DFT results

Crystal  Space group  Case  Method  Result
Sc6RhTe2  P-62m  (0001) surface, ending in Sc3Te2 over Sc3Rh and, on the other side, ending in Sc3Rh over Sc3Te2  r2SCAN meta-GGA  mean surface energy 1.18 J/m²; mean tensile surface stress averaged over directions 0.8 N/m
perovskite LaPdO3  -  (010)-oriented surface, outermost layer LaO, subsurface O and, on the other side, outermost layer O, subsurface Pd  r2SCAN meta-GGA  mean surface energy 1.50 J/m²; mean tensile surface stress averaged over directions 3.1 N/m
SmAu3Al7  R-3c  (01-12) surface, ending in half a plane of Al over Au and, on the other side, ending in half a plane of Al over Al and AuAl  r2SCAN meta-GGA  mean surface energy 1.44 J/m²; mean tensile surface stress averaged over directions 0.9 N/m
Al11O15N  #1  (01-1)-oriented surface, outermost layer Al, subsurface 2 Al and 8 O and, on the other side, outermost layer Al, subsurface 2 Al and O7N  r2SCAN meta-GGA  mean surface energy 1.87 J/m²; mean tensile surface stress averaged over directions -1.6 N/m
Zr5Sn3N  #193  (10-11)-oriented surface, outermost layer a half layer of ZrSn, subsurface ZrSn and ZrSn and, on the other side, outermost layer a half layer of ZrSn, subsurface Zr  r2SCAN meta-GGA  mean surface energy 1.62 J/m²; mean tensile surface stress averaged over directions 1.3 N/m
In5Bi  R32  (0001) surface, ending in half a plane of In over Bi and, on the other side, ending in half a plane of In over 3 In  r2SCAN meta-GGA  mean surface energy 0.31 J/m²; mean tensile surface stress averaged over directions 0.6 N/m
pentatitanium trisilicide  #140  (110)-oriented surface, outermost layer 2 Ti, subsurface Ti2Si2 and, on the other side, outermost layer Si, subsurface Ti4Si2  r2SCAN meta-GGA  mean surface energy 2.25 J/m²; mean tensile surface stress averaged over directions 1.3 N/m
Y5Pt2Sb  #140  (101)-oriented surface, outermost layer Y, subsurface Y and Pt and, on the other side, outermost layer Y, subsurface Pt  r2SCAN meta-GGA  mean surface energy 1.16 J/m²; mean tensile surface stress averaged over directions 0.5 N/m
SrCu2Ga  #166  (0001)-oriented surface, outermost layer Sr, subsurface Cu and, on the other side, outermost layer Cu, subsurface Ga  r2SCAN meta-GGA  mean surface energy 0.86 J/m²; mean tensile surface stress averaged over directions 0.1 N/m
BaNbRhAs2  #119  (103)-oriented surface, outermost layer a half layer of Rh, subsurface Nb and, on the other side, outermost layer a half layer of Rh, subsurface As  r2SCAN meta-GGA  mean surface energy 0.97 J/m²; mean tensile surface stress averaged over directions 0.4 N/m
CoGa3  #136  (001)-oriented surface, outermost layer Ga, subsurface Ga and, on the other side, outermost layer CoGa, subsurface Ga  r2SCAN meta-GGA  mean surface energy 1.35 J/m²; mean tensile surface stress averaged over directions 0.5 N/m
Ta3Ru5B2  #127  (210)-oriented surface, outermost layer Ru2B2, subsurface Ru and, on the other side, outermost layer Ta, subsurface Ta and TaRu3  r2SCAN meta-GGA  mean surface energy 3.25 J/m²; mean tensile surface stress averaged over directions 2.1 N/m
AgInSeS  Cc  (11-1) surface, ending in S over In and, on the other side, ending in Ag over S  r2SCAN+rVV10  mean surface energy 0.52 J/m²; mean tensile surface stress averaged over directions -0.1 N/m
Ag2AuSiS4  I-42m  (101) surface, ending in S over Ag and, on the other side, ending in Au over S  r2SCAN meta-GGA  mean surface energy 0.25 J/m²; mean tensile surface stress averaged over directions -0.2 N/m
Nb2RhPt  #139  (001)-oriented surface, outermost layer RhPt, subsurface 2 Nb and, on the other side, outermost layer 2 Nb, subsurface RhPt  r2SCAN meta-GGA  mean surface energy 2.76 J/m²; mean tensile surface stress averaged over directions 2.4 N/m
Y5Tl3  #193  (0001)-oriented surface, outermost layer 2 Y, subsurface Y3Tl3 and, on the other side, outermost layer Y3Tl3, subsurface 2 Y  r2SCAN meta-GGA  mean surface energy 0.99 J/m²; mean tensile surface stress averaged over directions 0.3 N/m
FeCoAs  #189  (0001)-oriented surface, outermost layer Co3As2, subsurface Fe3As and, on the other side, outermost layer Fe3As, subsurface Co3As2  r2SCAN meta-GGA  mean surface energy 1.50 J/m²; mean tensile surface stress averaged over directions 0.8 N/m
stannite CCdTS  #121  (110)-oriented surface, outermost layer CdSnS2, subsurface Cu2S2 and, on the other side, outermost layer Cu2S2, subsurface CdSnS2  r2SCAN meta-GGA  mean surface energy 0.53 J/m²; mean tensile surface stress averaged over directions 0.5 N/m
La3Co2Zn2  #12  (20-1)-oriented surface, outermost layer La, subsurface LaZn and, on the other side, outermost layer LaZn, subsurface Co  r2SCAN meta-GGA  mean surface energy 0.93 J/m²; mean tensile surface stress averaged over directions 0.4 N/m
CuPdRhS4  #74  (110)-oriented surface, outermost layer Cu, subsurface PdRhS4 and, on the other side, outermost layer PdRhS4, subsurface Cu  r2SCAN meta-GGA  mean surface energy 0.86 J/m²; mean tensile surface stress averaged over directions -0.3 N/m
MgZr4C3  R-3m  (10-11) surface, ending in Zr over C, Mg, Zr, Zr, C and C and, on the other side, ending in Zr over C, Zr, Zr, C and C  r2SCAN meta-GGA  mean surface energy 2.37 J/m²; mean tensile surface stress averaged over directions 2.0 N/m
SrAuSi3  #107  (001)-oriented surface, outermost layer Sr, subsurface Si and, on the other side, outermost layer Au, subsurface 2 Si  r2SCAN meta-GGA  mean surface energy 1.12 J/m²; mean tensile surface stress averaged over directions -0.3 N/m
Mg6Pd  #63  (001)-oriented surface, outermost layer a half layer of Mg, subsurface 2 Mg and, on the other side, outermost layer a half layer of Mg, subsurface Mg2Pd  r2SCAN meta-GGA  mean surface energy 0.96 J/m²; mean tensile surface stress averaged over directions 0.8 N/m
Bi3RuO7  #20  (111)-oriented surface, outermost layer O, subsurface O, 2 Bi (out of Bi2O) and O and, on the other side, outermost layer O (out of Bi2O), subsurface O  r2SCAN meta-GGA  mean surface energy 0.55 J/m²; filled surface states above valence top 0.32 eV; mean tensile surface stress averaged over directions -0.3 N/m
Cu2HgIn2S5  Cm  (001) surface, ending in Cu over S and, on the other side, ending in S over Cu  r2SCAN meta-GGA  mean surface energy 0.52 J/m²; mean tensile surface stress averaged over directions 0.5 N/m
CuCrZrS4  #74  (001)-oriented surface, outermost layer 2 S, subsurface 2 Zr and, on the other side, outermost layer Cu, subsurface Cr2S4  r2SCAN meta-GGA  mean surface energy 0.63 J/m²; filled surface states above valence top 0.19 eV; mean tensile surface stress averaged over directions 0.2 N/m
ordered Mg0.5Cd0.5GeP2  #82  (110)-oriented surface, outermost layer P, subsurface MgGe and, on the other side, outermost layer P, subsurface CdGe  r2SCAN meta-GGA  mean surface energy 0.77 J/m²; empty surface states below conduction bottom 0.70 eV; mean tensile surface stress averaged over directions 0.8 N/m
filled skutterudite LaRu4Sb12  -  (100)-oriented surface, outermost layer LaSb4, subsurface 4 Sb and, on the other side, outermost layer 4 Sb, subsurface 4 Ru  r2SCAN meta-GGA  mean surface energy 0.93 J/m²; mean tensile surface stress averaged over directions 0.2 N/m
ordered Ga0.75Al0.25N  #8  (10-1)-oriented surface, outermost layer GaAlN2, subsurface Ga2N2 and, on the other side, outermost layer Ga2N2, subsurface GaAlN2  r2SCAN meta-GGA  mean surface energy 1.99 J/m²; filled surface states above valence top 0.22 eV; empty surface states below conduction bottom 0.36 eV; mean tensile surface stress averaged over directions -1.5 N/m
Ca4Pd4Si3  #15  (100)-oriented surface, outermost layer CaSi, subsurface Pd and, on the other side, outermost layer Ca, subsurface Pd  r2SCAN meta-GGA  mean surface energy 0.91 J/m²; mean tensile surface stress averaged over directions 1.0 N/m
ordered HgTe0.25Se0.5S0.25  #121  (101)-oriented surface, outermost layer a half layer of Se, subsurface Hg  r2SCAN+rVV10  mean surface energy 0.36 J/m²; mean tensile surface stress averaged over directions 0.2 N/m
NaCaAlF6  #150  (10-10)-oriented surface, outermost layer F, subsurface F, F and Na and, on the other side, outermost layer F, subsurface F, F and NaCaAl  r2SCAN meta-GGA  mean surface energy 0.76 J/m²; filled surface states above valence top 1.42 eV; mean tensile surface stress averaged over directions 0.2 N/m